DFT results

We ran GGA-PBE on Fe₂PdAs (space group No. 82) and found that its net magnetic moment is 1.2 μB per atom.
We ran GGA-PBE on HfZrNiAl (space group F-43m) and found that its volume is 18 Å³ per atom.
We ran Stillinger-Weber (force field) on 2H-ZnS (+2.4% biaxial strain in the (0001) plane, other dimensions held) and found that its energy relative to the unstrained cell is 10.99 meV/atom and its mean in-plane stress, positive in tension is 3.609 GPa.
We ran GGA-PBE on ordered Sc₀.₅In₀.₅N (space group No. 12) (remark: doubtful: the differences between the cells may be largely numerical noise or rounding) and found that its mean electron effective mass is 0.16 electron masses.